DFT results

Y8In intermetallic in #139 | r2SCAN | average partial charge on yttrium by Bader partitioning: 0.25 e | average partial charge on indium by Bader partitioning: -1.99 e
copper zinc iridium oxide CuZn2IrO6 in #14 | r2SCAN+U | average partial charge on copper by Bader partitioning: 1.23 e | average partial charge on zinc by Bader partitioning: 1.39 e | average partial charge on iridium by Bader partitioning: 2.25 e | average partial charge on oxygen by Bader partitioning: -1.04 e
scandium rhodium antimonide Sc2Rh5Sb in #55 | r2SCAN | average partial charge on scandium by Bader partitioning: 1.60 e | average partial charge on rhodium by Bader partitioning: -0.70 e | average partial charge on antimony by Bader partitioning: 0.28 e
Y2RuAl3 intermetallic in #194 | r2SCAN | average partial charge on yttrium by Bader partitioning: 1.50 e | average partial charge on ruthenium by Bader partitioning: -3.21 e | average partial charge on aluminum by Bader partitioning: 0.07 e
Ca3Pd12Bi in P4/mmm | r2SCAN | average partial charge on calcium by Bader partitioning: 1.33 e | average partial charge on palladium by Bader partitioning: -0.40 e | average partial charge on bismuth by Bader partitioning: 0.75 e
calcium copper scandium selenide CaCuScSe3 in #63 | r2SCAN | average partial charge on calcium by Bader partitioning: 1.52 e | average partial charge on copper by Bader partitioning: 0.29 e | average partial charge on scandium by Bader partitioning: 1.79 e | average partial charge on selenium by Bader partitioning: -1.20 e
CScTeY in #164 | r2SCAN | average partial charge on yttrium by Bader partitioning: 1.79 e | average partial charge on scandium by Bader partitioning: 1.72 e | average partial charge on carbon by Bader partitioning: -2.25 e | average partial charge on tellurium by Bader partitioning: -1.25 e
palladium zirconium telluride PdZrTe2 in #14 | r2SCAN+rVV10 | average partial charge on palladium by Bader partitioning: -0.60 e | average partial charge on zirconium by Bader partitioning: 1.71 e | average partial charge on tellurium by Bader partitioning: -0.55 e
stannite Cu2GeS4Zn in #121 | r2SCAN | average partial charge on copper by Bader partitioning: 0.54 e | average partial charge on zinc by Bader partitioning: 0.96 e | average partial charge on germanium by Bader partitioning: 1.36 e | average partial charge on sulfur by Bader partitioning: -0.85 e
titanium gallium germanide TiGaGe in #63 | r2SCAN | average partial charge on titanium by Bader partitioning: 1.25 e | average partial charge on gallium by Bader partitioning: -0.32 e | average partial charge on germanium by Bader partitioning: -0.93 e
Ir5Pt intermetallic in #123 | r2SCAN | average partial charge on iridium by Bader partitioning: 0.03 e | average partial charge on platinum by Bader partitioning: -0.13 e
cobalt telluride Co3Te4 in #12 | r2SCAN | average partial charge on cobalt by Bader partitioning: 0.23 e | average partial charge on tellurium by Bader partitioning: -0.17 e
PbO in I4/m | r2SCAN+rVV10 | average partial charge on lead by Bader partitioning: 1.22 e | average partial charge on oxygen by Bader partitioning: -1.22 e
plutonium technetium fluoride PuTcF7 in #4 | r2SCAN+U | average partial charge on plutonium by Bader partitioning: 2.44 e | average partial charge on technetium by Bader partitioning: 2.45 e | average partial charge on fluorine by Bader partitioning: -0.70 e
RbCuZrTe3 in P21/m | r2SCAN+rVV10 | average partial charge on rubidium by Bader partitioning: 0.79 e | average partial charge on copper by Bader partitioning: 0.17 e | average partial charge on zirconium by Bader partitioning: 1.81 e | average partial charge on tellurium by Bader partitioning: -0.92 e
FeRh2O6 in P-31m | r2SCAN+U | average partial charge on iron by Bader partitioning: 1.98 e | average partial charge on rhodium by Bader partitioning: 1.73 e | average partial charge on oxygen by Bader partitioning: -0.91 e